According to transition-state theory on rev-vdW-DF2//r2SCAN+rVV10, the reaction O-H* + SiHMe3 → O-SiMe3* + H2 (first ligand exchange) on α-cristobalite SiO2(101) with 4.9 single silanols per nm² (1.63 nm² cell) (remark: r2SCAN+rVV10 missed its lab check on barriers) has a decadic logarithm of the rate of passage over the barrier (s⁻¹ per empty site) starting from gas at 1 Torr and 100 °C of -13.9, a decadic logarithm of the rate of passage over the barrier (s⁻¹ per empty site) starting from gas at 1 Torr and 200 °C of -10.7, a decadic logarithm of the rate of passage over the barrier (s⁻¹ per empty site) starting from gas at 1 Torr and 300 °C of -8.6, a decadic logarithm of the rate of passage over the barrier (s⁻¹ per empty site) starting from gas at 1 Torr and 400 °C of -7.1, a log10(k/s⁻¹) from the adsorbed state at 100 °C of -7.7 and a log10(k/s⁻¹) from the adsorbed state at 200 °C of -3.6. At the transition-state theory on rev-vdW-DF2//r2SCAN+rVV10 level, the etch step Br2(g) → Br (held as an anion, near the surface but with no covalent bond to it) + Br (on the site's own Ge and its neighbour Ge), with the surface's Ge-Ge parted (the first reaction of Br2 near the Ge-Ge back bond of (*Ge)(*GeH)2GeBr) on Ge(110), with one H on each top Ge atom (1.36 nm² cell) (remark: r2SCAN+rVV10 missed its lab check on barriers; a lower path may exist; another bond may react more easily) shows a log10 of the rate in s⁻¹ at which a free site reacts over the barrier with the gas at 1 Torr, 25 °C of -3.5, a log10 of the rate in s⁻¹ at which a free site reacts over the barrier with the gas at 1 Torr, 250 °C of -1.1, a log10 of the rate in s⁻¹ at which a free site reacts over the barrier with the gas at 1 Torr, 600 °C of 0.2, a log10(k/s⁻¹) from the adsorbed state at 25 °C of 1.0, a log10(k/s⁻¹) from the adsorbed state at 250 °C of 5.9 and a log10(k/s⁻¹) from the adsorbed state at 600 °C of 8.5.